trigonal NbMoCN (P3m1) was studied in r2SCAN meta-GGA (remark: without LO-TO splitting), where its top optical phonon equals 632 cm-1.

Within GGA-PBEsol, ScAlN2 (R-3m) (-1.6% biaxial strain in the (0001) plane) is found to have a bulk modulus of 259 GPa.

delafossite CuGaO₂ was studied in GGA-PBEsol, where its mean electron mass equals 0.47 m_e.

In experiments on TiAl3 (tI8, I4/mmm) at ambient pressure, the shear modulus is 93 GPa (polycrystal, average of single-crystal constants). In experiments on TiAl3 (tetragonal, I4/mmm) at ambient pressure, the C11 is 217.7 GPa (single crystal) and the C12 is 57.7 GPa (single crystal). In experiments on TiAl3 (I4/mmm) at ambient pressure, the Young's modulus is 215 GPa. Within GGA-PBEsol, D022 TiAl₃ (I4/mmm) (at 6 GPa) is found to have a density of states within about 0.2 eV of the Fermi level of 0.414 states/eV per atom, a mean Fermi velocity of 4.733 10⁵ m/s, a shear modulus (Hill average) of 104.5 GPa, a Young's modulus (Hill average) of 249.3 GPa, an elastic constant C11 of 233.1 GPa and an elastic constant C12 of 112.6 GPa.